Simulation summary

formula, symmetry, case, theory, remark, surface energy σ [J m⁻²]
CaSn₂Te₃(112̄0) surface, P3̄m1, film 4.5 angstroms in thickness, LDA, doubtful: it includes the strain energy of another functional's geometry, 0.35
ZrPdSn(100) surface, Pnma, film 13.0 angstroms in thickness, HSE06, doubtful: it includes the strain energy of another functional's geometry, 1.58
Ag2CdI4, I-42m, "(101) surface, 5.7 Å film", HISS, doubtful: it includes the strain energy of another functional's geometry, 0.08
FeIrPt₆(100) surface, I4/mmm, film 3.9 angstroms in thickness, PBEsol, -, 2.45
ordered CdSe₀.₅Te₀.₅(110) surface, I4̄2d, film 4.4 angstroms in thickness, r²SCAN, -, 0.26
PtIn2, Fm-3m, "(311) surface, 7.7 Å film", PBEsol, -, 1.22
Sc₂RhZn(110) surface, Fm3̄m, film 11.5 angstroms in thickness, optB86b-vdW, doubtful: it includes the strain energy of another functional's geometry, 1.51
NaScS2, R-3m, "(11-20) surface, 7.4 Å film", r²SCAN, -, 0.81